{"compound": "Te4SbAs3I4", "space_group": "Cm, No. 8", "method": "DFT-LDA", "remark": "doubtful: it includes the strain energy of another functional's geometry", "formation energy referenced to the P21/m phases of TeAsI and TeSbI [meV per atom]": 8.540}